When K<sub>4</sub>P<sub>2</sub>O<sub>6</sub>·4H<sub>2</sub>O [Cc] is calculated with r²SCAN shifted to the HSE06 gap, the onset of direct absorption at 1 per μm is 6.32 eV, the computed onset above band gap is 0.31 eV, the onset of direct absorption at 10 per μm is 7.67 eV, the direct absorption at 589 nm is 0.00 per μm and the efficiency of an ideal solar cell 0.5 μm thick by direct absorption is 0.0 %.
We ran r²SCAN+U+rVV10 shifted to the HSE06 gap on titanium dibromide (TiBr<sub>2</sub>) [P6<sub>3</sub>mc] and found that its onset of direct absorption at 1 per μm is 2.78 eV, its computed onset above band gap is 0.20 eV, its onset of direct absorption at 10 per μm is 2.83 eV, its direct absorption at 589 nm is 0.00 per μm and its efficiency of an ideal solar cell 0.5 μm thick by direct absorption is 5.4 %.
We ran r²SCAN+rVV10 shifted to the HSE06 gap on C<sub>7</sub>H<sub>8</sub>O<sub>2</sub>S<sub>2</sub> [P2<sub>1</sub>/c] and found that its onset of direct absorption at 1 per μm is 3.63 eV, its computed onset above band gap is 0.10 eV, its onset of direct absorption at 10 per μm is 3.77 eV, its direct absorption at 589 nm is 0.00 per μm and its efficiency of an ideal solar cell 0.5 μm thick by direct absorption is 0.8 %.
We ran r²SCAN shifted to the HSE06 gap on orthorhombic FrSr(BH4)3 [No. 18] and found that its onset of direct absorption at 1 per μm is 7.25 eV, its computed onset above band gap is 0.22 eV, its onset of direct absorption at 10 per μm is 7.55 eV, its direct absorption at 589 nm is 0.00 per μm and its efficiency of an ideal solar cell 0.5 μm thick by direct absorption is 0.0 %.
We ran r²SCAN shifted to the HSE06 gap on RaZnH<sub>4</sub> [Pnma] and found that its onset of direct absorption at 1 per μm is 4.33 eV, its computed onset above band gap is 0.10 eV, its onset of direct absorption at 10 per μm is 4.68 eV, its direct absorption at 589 nm is 0.00 per μm and its efficiency of an ideal solar cell 0.5 μm thick by direct absorption is 0.0 %.
When KBBr4 [Pmn21] is calculated with r²SCAN+rVV10 shifted to the HSE06 gap, the onset of direct absorption at 1 per μm is 6.19 eV, the computed onset above band gap is 0.25 eV, the onset of direct absorption at 10 per μm is 6.66 eV, the direct absorption at 589 nm is 0.00 per μm and the efficiency of an ideal solar cell 0.5 μm thick by direct absorption is 0.0 %.
When Sc(SO<sub>4</sub>)(OH) [C2/c] is calculated with r²SCAN shifted to the HSE06 gap, the onset of direct absorption at 1 per μm is 6.82 eV, the computed onset above band gap is 0.14 eV, the onset of direct absorption at 10 per μm is 7.09 eV, the direct absorption at 589 nm is 0.00 per μm and the efficiency of an ideal solar cell 0.5 μm thick by direct absorption is 0.0 %.
When YAgP<sub>2</sub>S<sub>6</sub> [P-31c] is calculated with r²SCAN+rVV10 shifted to the HSE06 gap, the onset of direct absorption at 1 per μm is 3.24 eV, the computed onset above band gap is 0.10 eV, the onset of direct absorption at 10 per μm is 3.84 eV, the direct absorption at 589 nm is 0.00 per μm and the efficiency of an ideal solar cell 0.5 μm thick by direct absorption is 2.5 %.
When Rb3TbHo2O6 [C2/m] is calculated with r²SCAN shifted to the HSE06 gap (remark: 4f levels left out), the onset of direct absorption at 1 per μm is 5.25 eV, the computed onset above band gap is 0.17 eV, the onset of direct absorption at 10 per μm is 5.55 eV, the direct absorption at 589 nm is 0.00 per μm and the efficiency of an ideal solar cell 0.5 μm thick by direct absorption is 0.0 %.
When weberite-type Na<sub>2</sub>MgGaF<sub>7</sub> is calculated with r²SCAN shifted to the HSE06 gap, the onset of direct absorption at 1 per μm is 8.60 eV, the computed onset above band gap is 0.26 eV, the onset of direct absorption at 10 per μm is 9.13 eV, the direct absorption at 589 nm is 0.00 per μm and the efficiency of an ideal solar cell 0.5 μm thick by direct absorption is 0.0 %.
When Cs<sub>2</sub>ZnSiS<sub>4</sub> [Fddd] is calculated with r²SCAN+rVV10 shifted to the HSE06 gap, the onset of direct absorption at 1 per μm is 4.83 eV, the computed onset above band gap is 0.38 eV, the onset of direct absorption at 10 per μm is 5.41 eV, the direct absorption at 589 nm is 0.00 per μm and the efficiency of an ideal solar cell 0.5 μm thick by direct absorption is 0.0 %.
We ran r²SCAN+rVV10 shifted to the HSE06 gap on CuB2C8N8 [C2/m] and found that its onset of direct absorption at 1 per μm is 6.76 eV, its computed onset above band gap is 1.97 eV, its onset of direct absorption at 10 per μm is 8.91 eV, its direct absorption at 589 nm is 0.00 per μm and its efficiency of an ideal solar cell 0.5 μm thick by direct absorption is 0.0 %.
We ran r²SCAN+rVV10 shifted to the HSE06 gap on SrCaCdBr<sub>6</sub> [P-31c] and found that its onset of direct absorption at 1 per μm is 4.78 eV, its computed onset above band gap is 0.09 eV, its onset of direct absorption at 10 per μm is 5.16 eV, its direct absorption at 589 nm is 0.00 per μm and its efficiency of an ideal solar cell 0.5 μm thick by direct absorption is 0.0 %.
We ran r²SCAN+rVV10 shifted to the HSE06 gap on C<sub>16</sub>H<sub>20</sub>Cl<sub>2</sub>CuN<sub>8</sub>O<sub>6</sub> [P-1] and found that its onset of direct absorption at 1 per μm is 4.17 eV, its computed onset above band gap is 0.70 eV, its onset of direct absorption at 10 per μm is 4.78 eV, its direct absorption at 589 nm is 0.00 per μm and its efficiency of an ideal solar cell 0.5 μm thick by direct absorption is 0.0 %.
When MgMn<sub>2</sub>(PO<sub>4</sub>)<sub>2</sub> [Amm2] is calculated with r²SCAN+U shifted to the HSE06 gap, the onset of direct absorption at 1 per μm is 5.72 eV, the computed onset above band gap is 1.01 eV, the onset of direct absorption at 10 per μm is 7.23 eV, the direct absorption at 589 nm is 0.00 per μm and the efficiency of an ideal solar cell 0.5 μm thick by direct absorption is 0.0 %.
We ran r²SCAN shifted to the HSE06 gap on NaPdAlF<sub>6</sub> [P-31c] and found that its onset of direct absorption at 1 per μm is 4.66 eV, its computed onset above band gap is 0.46 eV, its onset of direct absorption at 10 per μm is 6.42 eV, its direct absorption at 589 nm is 0.00 per μm and its efficiency of an ideal solar cell 0.5 μm thick by direct absorption is 0.0 %.
When orthorhombic potassium manganese fluoride [Pnma] is calculated with r²SCAN+U shifted to the HSE06 gap, the onset of direct absorption at 1 per μm is 6.33 eV, the computed onset above band gap is 1.09 eV, the onset of direct absorption at 10 per μm is 6.88 eV, the direct absorption at 589 nm is 0.00 per μm and the efficiency of an ideal solar cell 0.5 μm thick by direct absorption is 0.0 %.
We ran r²SCAN shifted to the HSE06 gap on SmY<sub>3</sub>V<sub>4</sub>O<sub>16</sub> [C222] (remark: 4f levels left out) and found that its onset of direct absorption at 1 per μm is 4.84 eV, its computed onset above band gap is 0.35 eV, its onset of direct absorption at 10 per μm is 5.23 eV, its direct absorption at 589 nm is 0.00 per μm and its efficiency of an ideal solar cell 0.5 μm thick by direct absorption is 0.0 %.
We ran r²SCAN+rVV10 shifted to the HSE06 gap on C21H15BiO6 [R3] and found that its onset of direct absorption at 1 per μm is 4.39 eV, its computed onset above band gap is 0.01 eV, its onset of direct absorption at 10 per μm is 4.41 eV, its direct absorption at 589 nm is 0.00 per μm and its efficiency of an ideal solar cell 0.5 μm thick by direct absorption is 0.0 %.
We ran r²SCAN+rVV10 shifted to the HSE06 gap on Rb<sub>2</sub>NpBr<sub>2</sub>Cl<sub>4</sub> [I4/mmm] and found that its onset of direct absorption at 1 per μm is 3.74 eV, its computed onset above band gap is 0.12 eV, its onset of direct absorption at 10 per μm is 4.94 eV, its direct absorption at 589 nm is 0.00 per μm and its efficiency of an ideal solar cell 0.5 μm thick by direct absorption is 0.2 %.
We ran r²SCAN shifted to the HSE06 gap+SOC on Sr3PbBr6Cl2 [C2/m] and found that its onset of direct absorption at 1 per μm is 4.05 eV, its computed onset above band gap is 0.10 eV, its onset of direct absorption at 10 per μm is 4.13 eV, its direct absorption at 589 nm is 0.00 per μm and its efficiency of an ideal solar cell 0.5 μm thick by direct absorption is 0.0 %.
We ran r²SCAN+U shifted to the HSE06 gap on orthorhombic chromium molybdate and found that its onset of direct absorption at 1 per μm is 4.21 eV, its computed onset above band gap is 0.03 eV, its onset of direct absorption at 10 per μm is 4.46 eV, its direct absorption at 589 nm is 0.00 per μm and its efficiency of an ideal solar cell 0.5 μm thick by direct absorption is 0.0 %.
We ran r²SCAN+rVV10 shifted to the HSE06 gap on C5H6OS [P21/c] and found that its onset of direct absorption at 1 per μm is 4.68 eV, its computed onset above band gap is 0.13 eV, its onset of direct absorption at 10 per μm is 4.73 eV, its direct absorption at 589 nm is 0.00 per μm and its efficiency of an ideal solar cell 0.5 μm thick by direct absorption is 0.0 %.
We ran r²SCAN shifted to the HSE06 gap on CsS<sub>2</sub>O<sub>4</sub> [P2<sub>1</sub>/c] and found that its onset of direct absorption at 1 per μm is 3.93 eV, its computed onset above band gap is 0.13 eV, its onset of direct absorption at 10 per μm is 4.51 eV, its direct absorption at 589 nm is 0.00 per μm and its efficiency of an ideal solar cell 0.5 μm thick by direct absorption is 0.1 %.
When Rb<sub>3</sub>ThCl<sub>7</sub> [Cm] is calculated with r²SCAN+rVV10 shifted to the HSE06 gap, the onset of direct absorption at 1 per μm is 5.88 eV, the computed onset above band gap is 0.09 eV, the onset of direct absorption at 10 per μm is 6.39 eV, the direct absorption at 589 nm is 0.00 per μm and the efficiency of an ideal solar cell 0.5 μm thick by direct absorption is 0.0 %.
When Cs<sub>2</sub>BeO<sub>2</sub> [C2/m] is calculated with r²SCAN shifted to the HSE06 gap, the onset of direct absorption at 1 per μm is 4.26 eV, the computed onset above band gap is 0.43 eV, the onset of direct absorption at 10 per μm is 5.08 eV, the direct absorption at 589 nm is 0.00 per μm and the efficiency of an ideal solar cell 0.5 μm thick by direct absorption is 0.0 %.
When C12H8CdN2O5 [P-1] is calculated with r²SCAN+rVV10 shifted to the HSE06 gap, the onset of direct absorption at 1 per μm is 3.64 eV, the computed onset above band gap is 0.13 eV, the onset of direct absorption at 10 per μm is 3.67 eV, the direct absorption at 589 nm is 0.00 per μm and the efficiency of an ideal solar cell 0.5 μm thick by direct absorption is 0.7 %.
We ran r²SCAN shifted to the HSE06 gap on schaurteite (Ca<sub>3</sub>Ge(SO<sub>4</sub>)<sub>2</sub>(OH)<sub>6</sub>·3H<sub>2</sub>O) and found that its onset of direct absorption at 1 per μm is 7.66 eV, its computed onset above band gap is 0.88 eV, its onset of direct absorption at 10 per μm is 8.46 eV, its direct absorption at 589 nm is 0.00 per μm and its efficiency of an ideal solar cell 0.5 μm thick by direct absorption is 0.0 %.
When CmSbBr<sub>6</sub> [C2] is calculated with r²SCAN+rVV10 shifted to the HSE06 gap, the onset of direct absorption at 1 per μm is 3.90 eV, the computed onset above band gap is 0.23 eV, the onset of direct absorption at 10 per μm is 4.24 eV, the direct absorption at 589 nm is 0.00 per μm and the efficiency of an ideal solar cell 0.5 μm thick by direct absorption is 0.1 %.
We ran r²SCAN shifted to the HSE06 gap on Ba<sub>2</sub>LaF<sub>7</sub> [P2<sub>1</sub>/c] and found that its onset of direct absorption at 1 per μm is 8.92 eV, its computed onset above band gap is 0.12 eV, its onset of direct absorption at 10 per μm is 9.19 eV, its direct absorption at 589 nm is 0.00 per μm and its efficiency of an ideal solar cell 0.5 μm thick by direct absorption is 0.0 %.
When O3-lithium iron(III) oxide is calculated with r²SCAN+U shifted to the HSE06 gap, the onset of direct absorption at 1 per μm is 3.80 eV, the computed onset above band gap is 1.01 eV, the onset of direct absorption at 10 per μm is 3.88 eV, the direct absorption at 589 nm is 0.00 per μm and the efficiency of an ideal solar cell 0.5 μm thick by direct absorption is 1.0 %.
We ran r²SCAN+U+rVV10 shifted to the HSE06 gap on monoclinic MnC2O4·2H2O [C2/c, no. 15] and found that its onset of direct absorption at 1 per μm is 3.97 eV, its computed onset above band gap is 0.16 eV, its onset of direct absorption at 10 per μm is 5.50 eV, its direct absorption at 589 nm is 0.00 per μm and its efficiency of an ideal solar cell 0.5 μm thick by direct absorption is 0.0 %.